{"formula": "monoclinic BiSbS4", "sg": "#8", "xc": "rev-vdW-DF2", "electron effective mass [m_0]": 0.40}
{"formula": "rhombohedral titanium gallium carbide (Ti2GaC)", "sg": "#160", "case": "boron-for-carbon substitution (BC), on 1 of 7 sublattice sites", "xc": "DFT-PBEsol", "N(E) within ~0.4 eV of E_F [states/eV per atom]": 0.464}
{"formula": "orthorhombic CaMgCu intermetallic", "sg": "#57", "case": "neutral native calcium interstitial (Ca(i)), vs. pure elements, 24 atoms/cell", "xc": "hybrid DFT (HSE06)", "remark": "doubtful: it includes the strain energy of another functional's geometry", "E_form [eV]": 2.9}
{"formula": "monoclinic tantalum tungsten molybdenum phosphide (Ta3W2Mo3P8)", "sg": "#6", "case": "neutral phosphorus vacancy (VP) (site 8 of 8), 32-atom supercell", "xc": "DFT (r2SCAN)", "N(E) within ~0.4 eV of E_F [states/eV per atom]": 0.442}
{"formula": "rhombohedral Sc2TeSe", "sg": "#166", "xc": "r2SCAN+D3(BJ)", "remark": "doubtful: it includes the strain energy of another functional's geometry", "formation energy [eV/atom]": -1.6}
{"formula": "tetragonal strontium cobalt nickel phosphide (SrCoNiP2)", "sg": "#119", "case": "(100) facet, 3.8 Å thick", "xc": "HSEsol", "remark": "doubtful", "VBM depth below vacuum [eV]": 5.1}
{"formula": "rhombohedral BaTiO3", "case": "magnesium-for-barium substitution (MgBa), on 1 of 9 sublattice sites", "xc": "DFT (r2SCAN)", "substitution energy [eV]": 2.8}
{"formula": "cubic Nb3Mo5 intermetallic", "sg": "#229", "case": "neutral molybdenum vacancy (VMo) (next to 2 Mo and 6 Nb), 32-atom supercell", "xc": "DFT (LDA)", "N(E) within ~0.4 eV of E_F [states/eV per atom]": 0.679}
{"formula": "tetragonal magnesium mercury zinc selenide (Mg2HgZnSe4)", "sg": "#121", "xc": "PET-OMat-S+D3(BJ) (machine-learned potential)", "remark": "without LO-TO splitting", "maximum zone-center phonon frequency (no LO-TO splitting) [cm-1]": 289}
{"formula": "hexagonal Zr2Ga intermetallic", "sg": "#194", "case": "(11-20) facet, 9.6 Å thick", "xc": "r2SCAN+rVV10", "N(E) within ~0.2 eV of E_F [states/eV per atom]": 1.020}
{"formula": "hexagonal hafnium silver antimonide (Hf6AgSb2)", "sg": "#189", "case": "(10-10) facet, 6.7 Å thick", "xc": "DFT (r2SCAN)", "workfunction [eV]": 4.1}
{"formula": "hexagonal Hf6GaBi2 intermetallic", "sg": "#189", "case": "neutral hafnium vacancy (VHf) (12-fold site), 27-atom supercell", "xc": "OFR2", "N(E) within ~0.4 eV of E_F [states/eV per atom]": 0.599}
{"formula": "LaPTe", "sg": "Pnma", "case": "(010) surface, 8.0 Å film", "xc": "DFT (r2SCAN)", "mean NN distance [Å]": 2.727, "film thickness measured between the outermost atomic centers [Å]": 6.983, "closest atom–atom distance [Å]": 2.120}
{"formula": "cubic Y2CoZn intermetallic", "sg": "#225", "case": "(110) facet, 7.2 Å thick", "xc": "DFT-PBEsol", "workfunction [eV]": 3.4}
{"formula": "tetragonal CaMg6Y intermetallic", "sg": "#123", "case": "zinc-for-magnesium substitution (ZnMg) (site 1 of 2), on 1 of 24 sublattice sites", "xc": "PET-MAD-S 1.6 (machine-learned potential)", "substitution energy [eV]": 0.0}
{"formula": "tetragonal PdCu2 intermetallic", "sg": "#139", "case": "neutral antisite copper on the palladium sublattice (CuPd), 27-atom supercell", "xc": "DFT (r2SCAN)", "N(E) within ~0.4 eV of E_F [states/eV per atom]": 0.277}
{"formula": "trigonal hafnium tantalum carbide (Hf5TaC2)", "sg": "#156", "case": "nitrogen-for-carbon substitution (NC) (next to 3 Hf and 3 Ta), with 5.56% nitrogen", "xc": "DFT-PBEsol", "N(E) within ~0.4 eV of E_F [states/eV per atom]": 0.777}
{"formula": "magnesium aluminum boride (MgAl2B6)", "case": "(10-10) film, approximately 14 Å in thickness, {11-20}-oriented in the parent hexagonal frame, gallium in place of the outermost aluminum", "xc": "DFT-PBEsol", "workfunction [eV]": 4.8}
{"formula": "rhombohedral strontium titanium oxide (SrTiO3)", "sg": "#167", "case": "neutral titanium vacancy (VTi), 40-atom supercell", "xc": "r2SCAN+SOC", "remark": "doubtful: the moment doesn't fit the electron count, so bands are partly filled on this k-mesh", "net spin magnetization integrated over the cell [Bohr magnetons]": 3.342, "largest on-site spin moment [Bohr magnetons]": 0.405, "maximum magnitude of the site-projected orbital moment [Bohr magnetons]": 0.003}
{"formula": "rhombohedral LaMnO3", "xc": "HISS", "calculated VBM–CBM gap [eV]": 0.0, "expt.": "LaMnO3 (Pnma): band gap 1.1 eV (approximate, p-type)"}
{"formula": "rhombohedral zirconium tantalum carbide (ZrTaC2)", "sg": "#166", "case": "neutral tantalum vacancy (VTa), vs. pure elements, 32 atoms/cell", "xc": "DFT-PBEsol", "E_form [eV]": 6.3}
{"formula": "tetragonal Sc3Zn2In intermetallic", "sg": "#123", "xc": "r2SCAN+D3(BJ)", "N(E) within ~0.4 eV of E_F [states/eV per atom]": 0.647}
{"formula": "tetragonal MnCo2Al3 intermetallic", "sg": "#123", "xc": "DFT (r2SCAN)", "remark": "doubtful", "c13 [GPa]": 85.04, "c33 [GPa]": 210.7, "c44 [GPa]": 144.2, "largest on-site spin moment [Bohr magnetons]": 2.874, "Hill-averaged Poisson ratio": 0.181, "v_L (polycrystal) [km s⁻¹]": 6.676}
{"formula": "monoclinic barium calcium iridium oxide (BaCaIr2O8)", "sg": "#5", "xc": "DFT-PBEsol", "formation energy [eV/atom]": -1.5}
{"formula": "cubic cesium lithium iron chloride (Cs2LiFeCl6)", "sg": "#225", "case": "(110) facet, 14.1 Å thick", "xc": "DFT-PBEsol", "remark": "not the ground state", "surface energy σ [J m-2]": 0.2}
{"formula": "iridium telluride (IrTe5)", "case": "(010) film, t ≈ 8 Å, outermost Te atoms replaced with S", "xc": "DFT-PBEsol", "workfunction [eV]": 5.1}
{"formula": "Hf2ZrTiN4", "sg": "P3m1", "case": "(11-20) surface, 6.2 Å film", "xc": "SOGGA", "workfunction [eV]": 3.7}
{"formula": "tetragonal Ti2NbAl5 intermetallic", "sg": "#139", "case": "(100) facet, 7.8 Å thick", "xc": "hybrid DFT (HSE06)", "N(E) within ~0.2 eV of E_F [states/eV per atom]": 0.442}
{"formula": "LaPdGaAl2", "sg": "Imm2", "case": "(010) surface, 8.7 Å film", "xc": "HSE12s+SOC", "calculated VBM–CBM gap [eV]": 0.0}
{"formula": "cubic Ra2CuPoO6", "sg": "#225", "xc": "BEEF-vdW", "N(E) within ~0.4 eV of E_F [states/eV per atom]": 0.367}
{"formula": "trigonal Ta2W4CN5", "sg": "#156", "xc": "WC", "N(E) within ~0.4 eV of E_F [states/eV per atom]": 0.335}
{"formula": "trigonal molybdenum chromium carbide (MoCrC)", "sg": "#156", "xc": "DFT-PBEsol", "minimum optical phonon frequency ω_min at the Γ point (imaginary modes negative) [cm-1]": 234.6}